r2SCAN+U gives MgFeF5 [P21/c] a valence-band separation Ev1 − Ev2 within the VBM spin channel of 0.00 eV.
r2SCAN+U+rVV10 predicts that KCaFeBr5 [C2/c] has a valence-band separation Ev1 − Ev2 within the VBM spin channel of 0.00 eV.
r2SCAN+rVV10 predicts that MnK2Se2 [No. 72] has a valence-band separation Ev1 − Ev2 within the VBM spin channel of 0.01 eV.
r2SCAN meta-GGA predicts that CaGdAgS3 [C2/m] has a valence-band separation Ev1 − Ev2 within the VBM spin channel of 0.57 eV.
r2SCAN meta-GGA predicts that NpBaF6 [No. 225] has a valence-band separation Ev1 − Ev2 within the VBM spin channel of 0.00 eV.
r2SCAN+U predicts that Mn2CaSrO6 [No. 26] has a valence-band separation Ev1 − Ev2 within the VBM spin channel of 0.00 eV.
r2SCAN+rVV10 predicts that NaEu(C2O4)(SO3)·3H2O [No. 2] has a valence-band separation Ev1 − Ev2 within the VBM spin channel of 0.17 eV and an energy separation between the spin-up and spin-down valence-band maxima of 0.14 eV.
r2SCAN+U+rVV10 gives Mn2KCsCl6 [No. 15] a valence-band separation Ev1 − Ev2 within the VBM spin channel of 0.02 eV.
r2SCAN+rVV10 gives UK3Sb2Se6 [No. 12] a valence-band separation Ev1 − Ev2 within the VBM spin channel of 0.06 eV.
r2SCAN+U gives MnSr2TeO6 [No. 87] a valence-band separation Ev1 − Ev2 within the VBM spin channel of 0.63 eV.
r2SCAN meta-GGA gives DyCuTe2O6Cl [No. 14] a valence-band separation Ev1 − Ev2 within the VBM spin channel of 0.00 eV.
r2SCAN meta-GGA gives RuCaO4 [No. 60] a valence-band separation Ev1 − Ev2 within the VBM spin channel of 0.00 eV.
r2SCAN+U gives MnMgK2F6 [No. 225] a valence-band separation Ev1 − Ev2 within the VBM spin channel of 0.01 eV.
r2SCAN+U predicts that MoTaSr2O6 [No. 14] has a valence-band separation Ev1 − Ev2 within the VBM spin channel of 0.28 eV.
r2SCAN+U gives FeNaRb2O4 [No. 5] a valence-band separation Ev1 − Ev2 within the VBM spin channel of 0.82 eV.
r2SCAN meta-GGA predicts that AgO2F [No. 20] has a valence-band separation Ev1 − Ev2 within the VBM spin channel of 0.01 eV.
r2SCAN+U gives CuMnO2 [C2/m] a valence-band separation Ev1 − Ev2 within the VBM spin channel of 0.19 eV.
r2SCAN+U gives U2Rb3Ge2O11 [No. 14] a valence-band separation Ev1 − Ev2 within the VBM spin channel of 0.00 eV and an energy separation between the spin-up and spin-down valence-band maxima of 1.17 eV.
r2SCAN+U predicts that NaZnCrCl6 [P-31c] has a valence-band separation Ev1 − Ev2 within the VBM spin channel of 0.00 eV.
r2SCAN meta-GGA predicts that CmZn3As3 [No. 148] has a valence-band separation Ev1 − Ev2 within the VBM spin channel of 0.00 eV.
r2SCAN+U gives Ni2CoV3P6O24 [No. 1] a valence-band separation Ev1 − Ev2 within the VBM spin channel of 0.22 eV and an energy separation between the spin-up and spin-down valence-band maxima of 0.59 eV.
r2SCAN meta-GGA gives VScMgS4 [No. 74] a valence-band separation Ev1 − Ev2 within the VBM spin channel of 0.01 eV.
r2SCAN+rVV10 predicts that CuBi2Cs4Cl12 [No. 12] has a valence-band separation Ev1 − Ev2 within the VBM spin channel of 0.00 eV.
r2SCAN meta-GGA gives ScNiBaS3 [No. 2] a valence-band separation Ev1 − Ev2 within the VBM spin channel of 0.19 eV.